Calculated properties

r2SCAN run on Pt3Cd in Pm-3m, (111) surface, 11.5 Å film finished: average DOS within approximately ±0.2 eV of the Fermi level = 0.945 states/eV per atom
mBJ run on beta-Ge3N4 in P63/m, Bi substituting for Ge, 1 in 12 finished: maximum spin magnetic moment on a single atom = 0.223 Bohr magnetons
PBEsol run on Pt-Ag-Cu compound PtAgCu2 in No. 25 finished: average DOS within approximately ±0.2 eV of the Fermi level = 0.359 states/eV per atom, mean Fermi speed = 6.814 10⁵ m/s
PBE run on Ga5AlP6 (gallium aluminum phosphide) in No. 6, neutral missing gallium atom (site 4 of 5), 24-atom supercell, referenced to the pure elements (remark: doubtful: it includes the strain energy of another functional's geometry) finished: formation enthalpy = 3.85 eV
PET-OMat-S (machine-learned potential) run on Mo3SiC4 in No. 215 finished: ΔH_f = 0.42 eV atom⁻¹
LAK run on Ce-La-Ru compound CeLaRu4 in No. 216, barium-on-cerium substitution, 1 of 4 replaced finished: average DOS within approximately ±0.4 eV of the Fermi level = 1.202 states/eV per atom
PBE run on Rh-Co compound RhCo in No. 187, (11-20) face, film 9.2 angstroms in thickness (remark: doubtful: it includes the strain energy of another functional's geometry) finished: γ_surf = 2.55 J/m^2
r2SCAN+rVV10 run on Ge2Sc2Se5 in No. 164 finished: volume = 23.4 Å^3/atom
MACE-MPA-0 (machine-learned potential) run on ZrTiSi4 (zirconium titanium silicide) in No. 38, neutral interstitial zirconium, 30-atom supercell, referenced to the pure elements finished: formation enthalpy = 3.64 eV
revPBE run on AlSb in F-43m finished: calculated band gap E_g = 1.26 eV [experiment: band gap 1.58 eV (sphalerite, 300 K, indirect)]
HSE06@PBE run on AlN (aluminum nitride), (11-20) face, film 4.7 angstroms in thickness finished: calculated band gap E_g = 3.29 eV [experiment: bulk AlN (wurtzite, P63mc): band gap 6.2 eV (298 K)]
PBEsol run on KLaIrO4 (potassium lanthanum iridium oxide) in No. 107, nitrogen-on-oxygen substitution (next to 1 Ir), 12.5% N doping finished: cell parameter a = 3.912 Å, c = 12.54 Å, average distance from the impurity site to its closest neighbour = 1.942 Å, relative change in mean atomic volume = 0.589 %